formula	space group	case	theory	remark	result
GeNO2	Pm	P substituting for Ge (site 2 of 2), 1 in 8	HSE06+D3(BJ)	doubtful	net spin moment of the cell 0.000 μB; largest spin moment on one atom 0.000 μB
AgZr2S4	I4_1/amd	Hf substitutional on Zr, substitution level 1/8	AM05	-	density of states within about 0.4 eV of the Fermi level 0.379 states/eV per atom